Calculated properties

Formula	Symmetry	Method	Remark	Lattice thermal conductivity κ_L along c at 300 K [W/(m K)]
Ge3Si5C8	P3m1	DFT-r2SCAN	doubtful	95.43